| compound | symmetry | case | functional | remark | Fermi contact term for ⁶⁹Ga [MHz] | dipolar hyperfine coupling T(⁶⁹Ga) (A∥ = A_iso + 2T) [MHz] |
|---|---|---|---|---|---|---|
| GaAs | - | Ga_As-B_Ga, charge -1, spin 1/2, about Cs symmetry, nucleus: Ga with 1 B at 2.12 Å and 3 Ga at 2.43 to 2.54 Å, part of the defect and with the most spin | DD-PBE0 on HSE06 geometries | the isotropic part lacks core polarization | -18.6 | 62.6 |
| GaP | - | V_P-N_P, charge 0, spin 1/2, about C1 symmetry, nucleus: Ga with 4 P at 2.36 to 2.37 Å, 3.93 Å from the atom with the most spin | DD-PBE0 on HSE06 geometries | this charge is never the stable one; the isotropic part lacks core polarization | 80.8 | 4.31 |
| beta-Ga2O3 | C2/m | Be on Ga's site, charge +1, spin 1, on the Ga site with 4 O at a mean 1.84 Å, about C1 symmetry, nucleus: Ga with 6 O at 1.91 to 2.13 Å, 4.25 Å from the atom with the most spin | PBEsol on HSE06 geometries | a lower, rearranged state exists; the isotropic part lacks core polarization | -16.0 | -0.22 |
| wurtzite GaN | P63mc | In on Ga's site next to a vacancy of N, charge 0, spin 1/2, about Cs symmetry, nucleus: Ga with 3 N at 1.93 to 1.97 Å, 3.32 Å from the atom with the most spin, mean of 2 alike | DD-PBE0 on HSE06 geometries | the isotropic part lacks core polarization | 572 | 25.9 |